Computed values

| Crystal | Symmetry | measured | Functional | Result |
|---|---|---|---|---|
| SrMgLaIn | P4mm, No. 99 | - | DFT-PBEsol | incompressibility 33 GPa |
| SiO2 | Ibam, No. 72 | SiO2 (phase not stated): band gap = 9.0 eV (300 K) | DFT-HSE06 | computed widest DOS gap near the Fermi level EF 7.517 eV; computed HOMO-LUMO gap 7.517 eV |